{"compound": "Hf2Al3", "space_group": "Fdd2", "method": "DFT-r2SCAN", "elongation of the equilibrium morphology": 1.04, "Wulff shape flatness": 1.027, "Wulff area fraction of the main facet family [%]": 23, "area-weighted mean surface energy from the Wulff construction [J m-2]": 1.95, "E_f of a 5 nm nanoparticle [eV/atom]": -0.209, "ECS sphericity": 0.97}